| compound | symmetry | system | functional | remark | specific surface energy [J/m2] |
|---|---|---|---|---|---|
| hcp Re(11-20) slab | #194 | t_film = 6.9 Å | EAM (force field) | - | 2.93 |
| AlFe | Pm-3m | (110) surface, 6.0 Å film | GGA-PBE | doubtful: it includes the strain energy of another functional's geometry | 2.05 |